First-principles data

According to DFT-r2SCAN, the (10-10) surface plane of YbPdPb intermetallic [#189] (thickness t = 6.8 Å) has a work function Φ of 3.33 eV. At the MS-B86bl level, Sn substituting for Al in Hf2WAl3 [R-3m] (1 in 12) shows an electronic DOS in a window of about ±0.4 eV centered on the Fermi energy of 0.605 states/eV per atom. According to DFT-PBEsol, the neutral V_Sn defect in ScZr3Sn2 intermetallic [#115] (24 atoms per supercell) has an electronic DOS in a window of about ±0.4 eV centered on the Fermi energy of 0.976 states/eV per atom. At the r²SCAN+D3(BJ)-ATM level, the titanium niobium oxide TiNbO4 [#51] shows an electronic DOS in a window of about ±0.4 eV centered on the Fermi energy of 0.325 states/eV per atom, a spin polarization near E_F of 73.86 % and a largest atomic spin magnetic moment of 0.327 Bohr magnetons. At the DFT-PBEsol level, a neutral Sc vacancy (site 2 of 2) in Sc4TiN5 [I4/mmm] (50-atom cell, from the pure elements) shows an energy of formation of 6.25 eV. At the DFT-HSE06 level, MnGaAl intermetallic [#38] shows an electronic DOS in a window of about ±0.4 eV centered on the Fermi energy of 0.301 states/eV per atom, a spin polarization near E_F of -12.17 % and a largest atomic spin magnetic moment of 3.171 Bohr magnetons. According to DFT-HSE06, the (100) surface plane of barium tin oxide BaSn2O3 [#74] (thickness t = 9.2 Å) has an EA of 3.03 eV. At the DFT-HSE06 level, MgScPt6 intermetallic [#123] shows an electronic DOS in a window of about ±0.4 eV centered on the Fermi energy of 0.579 states/eV per atom.